Computed values

| Formula | Case | Functional | Remark | Result |
|---|---|---|---|---|
| amorphous Si3N4 with 4.3 NH2 and 4.3 NH per 100 Å² of surface | reaction N-H* + RuCpEt(CO)2 → N-RuEt(CO)2* + CpH (RuCpEt(CO)2 = dicarbonyl(cyclopentadienyl)(ethyl)ruthenium) at a full inhibitor layer of acetic acid (bound by AcOH + NH2* → C2H3O2* + NH3; 4.3 per nm²), less one molecule per cell,, 1.16 nm² cell, gas at 10 Pa | transition-state theory on rev-vdW-DF2//r2SCAN+rVV10 | not checked against measurements; its edge-sharing tetrahedra may be unusually reactive; one patch of a glass that a learned potential made; the slab has a lower form; with estimated vibrations | log10 of the site-normalised net rate (s⁻¹) at 150 °C, parallel reactions not considered -22.2; log10 of the site-normalised net rate (s⁻¹) at 250 °C, parallel reactions not considered -18.3; log10 of the site-normalised net rate (s⁻¹) at 350 °C, parallel reactions not considered -15.6 |
| a-SiO2 with an OH site density of 4.1 sites/nm² | reaction O-H* + SiMe3(NMe2) → O-SiMe3* + HNMe2 (SiMe3(NMe2) = (dimethylamino)trimethylsilane), 1.45 nm² cell, gas at 10 Pa | transition-state theory on r2SCAN+rVV10 | this method missed its lab check on sticking probabilities; one patch of a glass that a learned potential made; the saddle may be that of another motion; the slab has a lower form | log10 of the site-normalised net rate (s⁻¹) at 150 °C, parallel reactions not considered 1.6; log10 of the site-normalised net rate (s⁻¹) at 250 °C, parallel reactions not considered 0.7; log10 of the site-normalised net rate (s⁻¹) at 350 °C, parallel reactions not considered 0.1; log10 of the site-normalised net rate (s⁻¹) at 450 °C, parallel reactions not considered -0.3 |
| a-TiO2 with an OH site density of 4.1 sites/nm² | reaction O-H* + MoO2Br2 → O-MoO2Br* + HBr, 1.46 nm² cell, gas at 10 Pa | transition-state theory on HSE06-D3(BJ)//r2SCAN+rVV10 | r2SCAN+rVV10 missed its lab check on sticking probabilities; a higher saddle may lie on the way; a lower path may exist; one patch of a glass that a learned potential made | log10 of the site-normalised net rate (s⁻¹) at 150 °C, parallel reactions not considered 4.2; log10 of the site-normalised net rate (s⁻¹) at 250 °C, parallel reactions not considered 4.1; log10 of the site-normalised net rate (s⁻¹) at 350 °C, parallel reactions not considered 4.1; log10 of the site-normalised net rate (s⁻¹) at 450 °C, parallel reactions not considered 4.1 |
| bare Cu(111) | reaction [C5H4N]* + RuCp2 → C5H5* + [C5H4N]Ru(C5H5)* (RuCp2 = bis(cyclopentadienyl)ruthenium) at a full inhibitor layer of pyridine (bound by pyridine → C5H4N* + ½ H2; 4.7 per nm²), 1.48 nm² cell, gas at 10 Pa | transition-state theory on rev-vdW-DF2//r2SCAN+rVV10 | not checked against measurements; from a constrained structure, not a true saddle; the final products' energy is unknown; with estimated vibrations | log10 of the site-normalised net rate (s⁻¹) at 150 °C, parallel reactions not considered -70.2; log10 of the site-normalised net rate (s⁻¹) at 250 °C, parallel reactions not considered -56.8; log10 of the site-normalised net rate (s⁻¹) at 350 °C, parallel reactions not considered -47.6 |
| TiN(100) (clean surface) | reaction [C6H5N]H* + TiCl4 → [C6H5N]TiCl3* + HCl at a full inhibitor layer of aniline (bound by aniline → C6H6N* + ½ H2; 4.5 per nm²), less one molecule per cell,, 1.78 nm² cell, gas at 10 Pa | transition-state theory on optB88-vdW//r2SCAN+rVV10 | not checked against measurements; a lower path may exist; from a constrained structure, not a true saddle; the top may be a constrained point on the way into the layer; with estimated vibrations | log10 of the site-normalised net rate (s⁻¹) at 150 °C, parallel reactions not considered -14.8; log10 of the site-normalised net rate (s⁻¹) at 250 °C, parallel reactions not considered -9.4; log10 of the site-normalised net rate (s⁻¹) at 350 °C, parallel reactions not considered -5.7 |
| a-Al2O3 with an OH site density of 7.2 sites/nm² | reaction [C6H5N]H* + HfCl4 → [C6H5N]HfCl3* + HCl at a full inhibitor layer of aniline (bound by aniline + OH* → C6H6N* + H2O; 4.5 per nm²), less one molecule per cell,, 1.11 nm² cell, gas at 10 Pa | transition-state theory on rev-vdW-DF2//r2SCAN+rVV10 | not checked against measurements; one patch of a glass that a learned potential made; the slab has a lower form; with estimated vibrations | log10 of the site-normalised net rate (s⁻¹) at 150 °C, parallel reactions not considered -7.1; log10 of the site-normalised net rate (s⁻¹) at 250 °C, parallel reactions not considered -5.7; log10 of the site-normalised net rate (s⁻¹) at 350 °C, parallel reactions not considered -4.8 |
| bare Ru(0001) slab | reaction Hf(OtBu)4 → Hf(OtBu)3* + OtBu* (Hf(OtBu)4 = tetrakis(tert-butoxo)hafnium) at a full inhibitor layer of trimethoxy(propyl)silane (bound by Si(nPr)(OMe)3 → SiC6H15O3* + ½ H2; 1.9 per nm²), 1.57 nm² cell, gas at 10 Pa | transition-state theory on r2SCAN+rVV10 | not checked against measurements; from a constrained structure, not a true saddle; the final products' energy is unknown; the inhibitors move aside, over an unknown barrier; with estimated vibrations | log10 of the site-normalised net rate (s⁻¹) at 150 °C, parallel reactions not considered -35.5; log10 of the site-normalised net rate (s⁻¹) at 250 °C, parallel reactions not considered -29.7; log10 of the site-normalised net rate (s⁻¹) at 350 °C, parallel reactions not considered -25.8 |
| a-HfO2 with an OH site density of 6.7 sites/nm² | reaction O-H* + MoCl5 → O-MoCl4* + HCl at a full inhibitor layer of aniline (bound by aniline + OH* → C6H6N* + H2O; 4.2 per nm²), 1.19 nm² cell, gas at 10 Pa | transition-state theory on rev-vdW-DF2//r2SCAN+rVV10 | not checked against measurements; one patch of a glass that a learned potential made; the adsorbed precursor is ionized, so this holds only at about one per cell; with estimated vibrations | log10 of the site-normalised net rate (s⁻¹) at 250 °C, parallel reactions not considered -22.6; log10 of the site-normalised net rate (s⁻¹) at 400 °C, parallel reactions not considered -18.0; log10 of the site-normalised net rate (s⁻¹) at 550 °C, parallel reactions not considered -15.1 |
| bare W(110) | reaction HfCp(NMe2)3 → C11H22HfN3* + H* (by C-H scission; HfCp(NMe2)3 = (cyclopentadienyl)tris(dimethylamido)hafnium) at a full inhibitor layer of 1,3-dimethylimidazol-2-ylidene (bound by IMe → C5H7N2* + ½ H2; 3.4 per nm²), 1.48 nm² cell, gas at 10 Pa | transition-state theory on rev-vdW-DF2//r2SCAN+rVV10 | not checked against measurements; a product has no bond to the surface, and might desorb; an unconfirmed saddle; assumes that the H is carried off; with estimated vibrations | log10 of the site-normalised net rate (s⁻¹) at 150 °C, parallel reactions not considered -21.1; log10 of the site-normalised net rate (s⁻¹) at 250 °C, parallel reactions not considered -18.4; log10 of the site-normalised net rate (s⁻¹) at 350 °C, parallel reactions not considered -16.6 |
| bare Mo(110) slab | reaction Mo(NMe2)4 → Mo(NMe2)3* + NMe2* (Mo(NMe2)4 = tetrakis(dimethylamido)molybdenum) at a full inhibitor layer of acetylacetone (enol) (bound by Hacac → C5H7O2* + ½ H2; 3.3 per nm²), 1.54 nm² cell, gas at 10 Pa | transition-state theory on r2SCAN+rVV10 | not checked against measurements; from a constrained structure, not a true saddle; the final products' energy is unknown; the inhibitors move aside, over an unknown barrier; with estimated vibrations | log10 of the site-normalised net rate (s⁻¹) at 150 °C, parallel reactions not considered -56.6; log10 of the site-normalised net rate (s⁻¹) at 250 °C, parallel reactions not considered -46.8; log10 of the site-normalised net rate (s⁻¹) at 350 °C, parallel reactions not considered -40.1 |
| amorphous Si2N2O with 1.7 NH2, 3.4 OH and 3.4 NH per nm² | reaction N-H* + Ru(tmm)(CO)3 → N-Ru(CO)3(tmm·H)* (Ru(tmm)(CO)3 = tricarbonyl(trimethylenemethane)ruthenium), 1.18 nm² cell, gas at 10 Pa | transition-state theory on rev-vdW-DF2//r2SCAN+rVV10 | this method missed its lab check on sticking probabilities; a lower path may exist; its edge-sharing tetrahedra may be unusually reactive; one patch of a glass that a learned potential made; the product can fall back, so it assumes a further step that takes 1 s; the slab has a lower form; with estimated vibrations | log10 of the site-normalised net rate (s⁻¹) at 150 °C, parallel reactions not considered -18.5; log10 of the site-normalised net rate (s⁻¹) at 250 °C, parallel reactions not considered -17.6; log10 of the site-normalised net rate (s⁻¹) at 350 °C, parallel reactions not considered -17.0; log10 of the site-normalised net rate (s⁻¹) at 450 °C, parallel reactions not considered -16.6 |